DFT results

Calculations on a ligand-exchange intermediate for Rh(C2H5)2Cl(g) + Zn(C2H5)2(g) → Rh(C2H5)3(g) + Zn(C2H5)Cl(g) (singlet state, off-pathway, with both old and new bonds present) with ωB97X-D3(BJ) yield an order of the additional rhodium-hydrogen bond between the two reacting species from Mayer analysis of 0.14 and a net charge of the first reactant fragment from Hirshfeld population analysis of 0.01 e.